First-principles data

When an O atom (bonded to 1 In, 1 Ga and 2 Zn; 3.24 Å from the defect) at an O vacancy (charge 0; the missing O was bonded to 1 In, 1 Ga and 2 Zn; nearest metals Ga at 1.7 Å, Zn at 1.8 Å, Zn at 2.3 Å, In at 2.4 Å and Zn at 3.2 Å) in amorphous InGaZnO₄ (a-InGaZnO₄) is calculated with DFT-r2SCAN (remark: such values missed their lab check; a learned potential made the glass; the sign means little, as η is near 1), the nuclear quadrupole coupling constant C_Q of ¹⁷O is 1.33 MHz and the EFG tensor asymmetry is 0.95.

We ran DD-r2SCAN on a substitutional B impurity at the Si site (B_Si) in quartz (silicon dioxide) (P3₂21) (net spin 1 μB at charge 0 and 0 μB at charge -1) (remark: such values missed their lab check) and found that its Eem^vert (e⁻ capture, initial q = 0) is 4.02 eV, its vertical electron photoionization energy of the defect in charge state -1 is 8.62 eV, its vertical optical emission energy, defect to valence band, charge -1 before capture is 1.96 eV and its vertical optical ionization energy, hole to the valence band, initial charge state 0 is 6.56 eV.